{"formula": "Si(100)-(2×1)-H with singly H-terminated dimer atoms", "case": "reaction Si-H* + Mo(NtBu)2(NMe2)2 → Si-Mo(NtBu)2(NMe2)* + HNMe2 (ligand exchange on a hydrogen-ended surface), periodic surface cell, 1.18 nm²", "xc": "ωB97M-V//r2SCAN+rVV10", "remark": "not checked against measurements", "E_ads before reaction (negative = bound) [eV]": -0.90, "reaction energy after desorption of the gaseous product, relative to the separated reactants [eV]": -0.68}
{"formula": "α-cristobalite SiO2(101) with 4.9 single silanols per nm²", "case": "reaction O-AlMe(OiPr)* + H → O-AlMe(OCMe2)* + H2 (hydrogen abstraction by a radical; following O-H* + AlMe2(OiPr) → O-AlMe(OiPr)* + CH4; the grafted Al is bonded to one O and one OH of the surface), 1.63 nm² cell", "xc": "ωB97M-V//r2SCAN+rVV10", "remark": "not checked against measurements", "E_ads before reaction (negative = bound) [eV]": 0.17, "reaction energy after desorption of the gaseous product, relative to the separated reactants [eV]": -0.36, "pre-desorption reaction energy, from separated reactants to adsorbed products [eV]": -0.43, "desorption energy of the volatile product [eV]": 0.07}